{"formula": "ordered AlP₀.₂As₀.₆Sb₀.₂", "sg": "Imm2", "case": "Imm2 order with 40% unlike pairs", "xc": "PBEsol+D3(BJ)", "energy difference ΔE with respect to the Imm2 arrangement having 20% dissimilar-atom pairs [meV/atom]": -0.954}